Computed values

orthorhombic Ga₄N₃As (space group No. 25) | LDA | density of states within about 0.2 eV of the Fermi level 0.088 states/eV per atom